Computed values

| Crystal | Space group | System | Functional | Remark | Result |
|---|---|---|---|---|---|
| HCO adsorbed on Mo(110) precovered with 2.3 (EtCp) per nm² | - | 1.75 nm² cell | RPBE//rev-vdW-DF2 | the same calculation in rev-vdW-DF2 missed its lab check on clean surfaces | formation energy referenced to gas-phase CH4, H2O and H2 1.44 eV |
| the product complex of the gas-phase protolysis Ru(Me-amd)2(CO)2 + CH3OH → Ru(Me-amd)(CH3O)(CO)2 + HMe-amd | - | singlet; HMe-amd: N,N'-dimethylacetamidine, Me-amd: N,N'-dimethylacetamidinate | ωB97M-V//ωB97X-D3(BJ) | not checked against measurements | enthalpy relative to the separated reactants at 298 K -53.0 kJ mol⁻¹ |
| gaseous Bi(SiH3)3 | - | name: tris(silyl)bismuth | binary-encounter-Bethe (BEB) theory on G0W0 levels//ωB97X-D3(BJ) | not checked against measurements | rate coefficient for ionization by electron impact (Maxwell–Boltzmann distribution, k_BT_e = 2 eV) 9.8e-16 m³/s; rate coefficient for ionization by electron impact (Maxwell–Boltzmann distribution, k_BT_e = 3 eV) 7e-15 m³/s; rate coefficient for ionization by electron impact (Maxwell–Boltzmann distribution, k_BT_e = 5 eV) 3.9e-14 m³/s; rate coefficient for ionization by electron impact (Maxwell–Boltzmann distribution, k_BT_e = 10 eV) 1.8e-13 m³/s |
| anatase TiO2 | I41/amd | Ge_{Ti}, net spin 1 μB at charge +1 and 0 μB at charge 0 | DD-r2SCAN | the host itself traps this carrier about as well | trap level Et − Ev (+/0) 0.83 eV; trap depth Ec − Et (+/0) 3.14 eV |
| the reaction AlClI3* → AlClI2* + I* on Al-terminated NiAl(100) | - | - | harmonic transition-state theory on optB88-vdW//rev-vdW-DF2 | the same calculation in rev-vdW-DF2 missed its lab check on barriers; an adsorbate has partly split | log10 of the forward rate coefficient in s⁻¹ at 200 °C 11.9; log10 of the forward rate coefficient in s⁻¹ at 300 °C 11.9; log10 of the forward rate coefficient in s⁻¹ at 400 °C 12.0 |
| interstitial O in amorphous Ga-Zn oxide (Ga:Zn = 1:2) | - | Fermi level at the conduction band minimum, against ½O2 | DD-PBE0 | a learned potential made the glass; not checked against measurements, and a related check on crystals missed | site-to-site standard deviation of the formation energy in charge state 0 0.30 eV; site-to-site standard deviation of the formation energy in charge state -2 0.27 eV |
| a single Ti adatom on Au(111) under 3% of biaxial compression | - | - | GGA-PBEsol | the same calculation in r2SCAN+rVV10 missed its lab check on metal adatoms; the adatom is metastable, as it's lower once it enters or rearranges the surface | E_ads (vs. isolated atom, negative = bound) -4.249 eV |
| hydroxylated (101) face of α-cristobalite SiO2 with 4.9 OH nm⁻² present as single silanols | - | band of the Si-O stretch of OH bonded to Si (mixed with the bend of OH bonded to Si; motion of the slab's own bonds; 9 modes per cell) at the reacting site before the step O-H* + Hf(OMe)4 → O-Hf(OMe)3* + MeOH, 1.6 nm² cell | rev-vdW-DF2 | - | mean bond distance of the stretching bonds 1.645 angstrom |
| ligand substitution [VO(H2O)5]²⁺ + H3SiO4⁻ ⇄ [VO(H3SiO4)(H2O)4]⁺ + H2O in aqueous medium | - | ligand, in any protonation state: silicate | r2SCAN-D4/SMD//B3LYP-D4 with no outer waters | the same calculation in ωB97M-V/SMD missed its lab check; the method's mean absolute error on like measurements is 10.1 log units | log10 of the association constant at 25 °C 18.6 |
| monoclinic HfO2 | P21/c | Sn_{Hf}-Mg_{Hf}, charge -1, spin 1/2, about C1 symmetry, nucleus: Sn with 7 O at 2.04 to 2.36 Å, part of the defect, 2.21 Å from the atom with the most spin | DD-PBE0 on HSE06 geometries | this charge is never the stable one | N↑ − N↓ in the atom's Voronoi cell -0.005 electrons |
| bare tetragonal SrTiO3(001), TiO2-ended | - | ordered monolayer of the carboxylic acid C5H10O2 (R-COOH → RCOO* + H*, R = butyl, H* on a surface anion), 4.95 molecules per nm², 3 per cell | r2SCAN+rVV10 on rev-vdW-DF2 geometries | this kind of calculation missed its lab check; such changes were mostly too negative | surface-dipole contribution to the work function change on coating (vacuum-level step, no band bending) -0.63 eV |
| S at a subsurface interstitial site of Nb(110) | - | 1.6 S atoms/nm², most stable site 2.15 to 4.3 Å deep | BEEF-vdW on rescaled rev-vdW-DF2 geometries | the same calculation in rev-vdW-DF2 missed its lab check on pure metals | E_abs (S reference: H2S(g) − H2(g), exothermic if < 0) -0.33 eV; energy relative to the adsorbed state S* 2.88 eV |
| vapor-phase abstraction reaction of SiH3N(CH3)2 with fluorine atoms producing SiH2N(CH3)2 and HF | - | - | ωB97M-V on a saddle from the learned potential OrbMol-v2 | not checked against measurements; DFT didn't confirm this saddle | E_elec(TS) − E_elec(separated reactants) on the doublet surface -2.5 kJ mol⁻¹ |
| the product complex of the gas-phase abstraction MoCl5 + GeH3 → MoCl4 + GeH3Cl | - | triplet | ωB97X-D3(BJ) | - | length of the Mo–Cl bond that is cleaved in the reaction 2.66 angstrom; Mo-Cl Mayer bond order (bond broken by the reaction) 0.38; separation of the germanium and chlorine atoms between which the reaction forms a bond 2.20 angstrom; Ge-Cl Mayer bond order (bond formed by the reaction) 0.82 |
| Hf(NMe2)4 adsorbed on bare β-Si3N4(10-10) | - | coverage 0.76 per nm², intact | ωB97M-V//r2SCAN+rVV10 | not checked against measurements; at best metastable, as a reacted form is lower in r2SCAN+rVV10; a bond of the surface opens | adsorption energy, negative when adsorption is favourable -5.33 eV |
| Ge–Se bond cleavage in GeH2(OH)-SeGeH3 (a cluster model of GeSe) by OH⁻ in aqueous solution | - | 3 further explicit waters, etchant at 1 mol/L, direct path with no adduct | ωB97M-V/SMD//B3LYP-D4 | this method missed its lab check | relative Gibbs energy of the pre-reactive complex (25 °C, separated reactants as zero) 5.8 kJ mol⁻¹; Gibbs free energy of the transition state (Ge–O formation, Ge–Se cleavage and H transfer) relative to the separated reactants at 25 °C 41.5 kJ mol⁻¹; relative free energy of the product complex (PC) at 25 °C, with the sum of the isolated reactants set to zero -20.3 kJ mol⁻¹ |
| atomic H adsorbed on Co/Si-terminated CoSi(100) precovered with 1.9 (Cp) per nm² | - | 1.56 nm² cell | rev-vdW-DF2 | this method missed its lab check on clean surfaces; the clean surface's cell may differ in width | change in adsorbate binding energy from the clean surface (positive = weakened, negative = strengthened) -0.03 eV |
| bimolecular gas-phase exchange TiF4 + SiCl(CH3)3 → TiClF3 + SiF(CH3)3 | - | - | ωB97X-D3(BJ) | - | length of the newly formed Ti–Cl bond in the first product 2.17 angstrom; Mayer bond order of the new Ti-Cl bond in the first product 1.12; Hirshfeld charge of Ti in the first product 0.74 e; r_Si–F (new bond in product 2) 1.62 angstrom; Mayer bond order (MBO) of the newly formed Si–F bond in the second product 1.07; Hirshfeld charge on Si in the second product 0.45 e |
| vacant Ga site near the interface of pseudomorphic Al0.5Ga0.5N on GaN(0001) | - | 6.2 Å into the GaN from interface 1, the Ga face, (0001), of GaN against Al0.5Ga0.5N, at a site bonded to 4 N | HSE | one site in one model; this method missed its lab check | vertical CTL from q = -2 to q = -3 with respect to the GaN VBM 2.92 eV; reorganization energy in the final charge state, q = -2 → -3 0.69 eV; vertical CTL from q = -3 to q = -2 with respect to the GaN VBM 1.69 eV; reorganization energy in the final charge state, q = -3 → -2 0.53 eV; offset ΔQ of the potential energy minima in the configuration coordinate diagram, -2/-3 1.8 amu^½ Å |
| the first transition state in the aqueous cleavage of the B-N bond of B(NH2)2-NHB(NH2)2 (a cluster model of boron nitride) by HF2⁻ | - | 3 further explicit waters, etchant at 1 mol/L, associative path; at this point: B-F forms | ωB97M-V/SMD//B3LYP-D4 | - | Wiberg bond order (WBO) of the boron–nitrogen bond to the leaving group 1.02; IAO partial charge of the central B 0.78 e; charge of the departing N atom in the intrinsic atomic orbital basis -0.85 e; forming-bond B–F Wiberg index 0.23 |
| diamond cubic Si | Fd-3m | Si_{i}-Sb_{Si}, net spin 1 μB at charge 0 and 0 μB at charge -1 | HSE | it has rearranged away from the named sites; such barriers missed their lab check, and real ones can be far lower | classical electron trapping barrier from configuration-coordinate potential energy curves, defect charge 0 before capture 0.88 eV; nonradiative electron capture barrier in the Marcus approximation, charge state 0 before capture 0.46 eV |
| third transition state in the aqueous oxidation of the Ge-Sn bond of GeF3-SnH3 (a cluster model of GeSn) by HO2⁻ | - | 3 further explicit waters, etchant at 1 mol/L, multistep oxidation; at this point: Ge-O breaks | B3LYP-D4/C-PCM | - | Ge(central)–Sn(leaving) bond length 2.638 angstrom; magnitude of the imaginary wavenumber 49 1/cm |
| m-ZrO2 | - | Si_{Zr}-Mg_{Zr}, charge -2, C1 symmetry, atom: the defect's Si, with 4 O and 1 Mg as neighbours | r²SCAN | the structure may be metastable in r2SCAN | highest local vibrational mode (LVM) frequency with only this atom allowed to move 652 1/cm; middle principal Einstein frequency of the atom with the rest of the lattice held fixed 638 1/cm; lowest vibrational wavenumber from the single-atom partial Hessian (all other atoms frozen) 523 1/cm |
| 3C-GaP | - | V_{Ga}-Si_{Ga}, in its lowest form at each charge | HSE | not checked against measurements | relaxation volume for q = -2, EF at the VBM -17.2 Å^3; relaxation volume in charge state -2 with the Fermi level at the conduction band minimum -10.7 Å^3; biaxial strain coefficient of the defect formation energy ((001) plane, tensile positive), lowest value over all orientations, charge state -2, Fermi energy at the valence-band edge 92 meV/%; (dE_f/dε_∥)_max over orientations, (001) biaxial strain, tension positive, q = -2, EF = E_VBM 115 meV/%; strain derivative of the defect formation energy for uniaxial stress along [110] (tensile strain positive), charge state -2, EF at the VBM, minimum over defect orientations 38 meV/%; maximum strain derivative of the defect formation energy over orientations, uniaxial tension along [110], charge state -2, Fermi level at the VBM 57 meV/% |
| bimolecular gas-phase exchange ZnCl2 + SiH2I2 → ZnClI + SiH2ClI | - | - | ωB97X-D3(BJ) | - | Zn–Cl interatomic distance for the bond that reacts in the first reactant 2.08 angstrom; first-reactant Mayer bond order for the Zn–Cl bond that undergoes reaction 1.10; Hirshfeld charge q_Zn in reactant 1 0.56 e; bond distance d(Si–I) (reactant 2, reacting bond) 2.41 angstrom; Mayer's bond order for the reacting silicon-iodine bond in the second-listed reactant 1.18; Hirshfeld charge of the silicon atom in the second reactant 0.24 e |
| aqueous cleavage of the Si-Si bond of SiH2(NH2)-SiH3 (a cluster model of silicon-rich nitride) by F⁻ | - | 3 further explicit waters, etchant at 1 mol/L, associative path | LC-ωPBE-D3(BJ)/SMD//B3LYP-D4 | this method missed its lab check; the change with temperature is unreliable | log₁₀(k_TST/s⁻¹) per bond (80 °C, [etchant] = 1 M) 0.2 |
| HNMe2 adsorbed on AlN(10-10), with one OH on each top Al and one H on each top N | - | coverage 1.08 per nm², intact | HSE06-D3//r2SCAN+rVV10 | not checked against measurements; the surface is metastable, as it has a lower form | adsorption energy, negative when adsorption is favourable -0.67 eV |
| aqueous-phase Si–Si bond scission by water (aided by H3PO4) in the Si(SiH3)2F-SiH3 cluster model of Si | - | 3 further explicit waters, etchant at 1 mol/L, associative path | ωB97M-V/C-PCM//B3LYP-D4 | this method missed its lab check; the change with temperature is unreliable | log₁₀(k_TST/s⁻¹) per bond (80 °C, [etchant] = 1 M) -6.0; log₁₀(k_TST/s⁻¹) per bond (160 °C, [etchant] = 1 M) -4.4 |
| 4H-SiC | - | Mo_{i}, 4H polytype, charge +3, spin 3/2, about C3v symmetry, nucleus: Si with 4 C at 1.84 to 1.99 Å and 1 Mo at 2.55 Å, 2.55 Å from the atom with the most spin, mean of 3 alike | HSE | the ground state is unsure | N↑ − N↓ in the atom's Voronoi cell 0.026 electrons; integrated s spin density inside the atomic PAW sphere -0.002 electrons; p contribution to the site's PAW-sphere spin magnetisation -0.008 electrons; d-orbital spin population in the atom's PAW sphere 0.016 electrons |
| layer of adsorbed OH on the Al/Cu-terminated (101) facet of θ-CuAl2 | - | 1.41 nm² cell | r2SCAN+rVV10//rev-vdW-DF2 | not checked against measurements; the surface itself rearranges; at best metastable in rev-vdW-DF2; lies above a mixture of thinner and denser layers in rev-vdW-DF2; may be far too high, as forms that rebuild the surface were set aside | integral formation energy per adsorbate at 10.7 nm⁻², H2O(g)/H2(g) references -1.38 eV; integral formation energy per adsorbate at 11.4 nm⁻², H2O(g)/H2(g) references -1.35 eV |
| amorphous In-Ga oxide (In:Ga = 1:2) | - | O atom (bonded to 2 In and 2 Ga; to 2 In and 1 Ga without the defect; 2.49 Å from the defect) at interstitial H (charge -1; as H on metal; nearest metals Ga at 1.7 Å, In at 1.9 Å, Ga at 3.0 Å, Ga at 3.3 Å and In at 3.3 Å) | HSE06 on r2SCAN geometries | such values missed their lab check; a learned potential made the glass; usually not the lowest form at this charge | nuclear quadrupole coupling constant C_Q of ¹⁷O 4.78 MHz |
| amorphous oxide of In and Zn in the atomic ratio 1:1 | - | O atom (bonded to 1 In and 3 Zn; 3.14 Å from the defect) at an O vacancy (charge +2; the missing O was bonded to 2 In and 2 Zn; nearest metals Zn at 2.4 Å, In at 2.5 Å, Zn at 2.7 Å, In at 2.8 Å and Zn at 2.9 Å) | HSE06 on r2SCAN geometries | such values missed their lab check; a learned potential made the glass | nuclear quadrupole coupling constant C_Q of ¹⁷O -2.77 MHz |